{"formula": "gaseous YMe3⁺", "case": "doublet, cation of: trimethylyttrium", "xc": "ωB97X-D3(BJ)", "minimum center–ligand bond length r(Y–C) [Å]": 2.252, "longest centre–ligand distance r_max(Y–C) [Å]": 2.654, "narrowest C–Y–C angle [°]": 99, "∠(C–Y–C)_max [°]": 103}
{"formula": "gaseous YCp3⁻", "case": "doublet, anion of: tris(cyclopentadienyl)yttrium", "xc": "ωB97X-D3(BJ)", "remark": "more diffuse functions might bind the anion more", "minimum center–ligand bond length r(Y–C) [Å]": 2.691, "longest centre–ligand distance r_max(Y–C) [Å]": 2.715, "∠Cp–Y–Cp [°]": 120}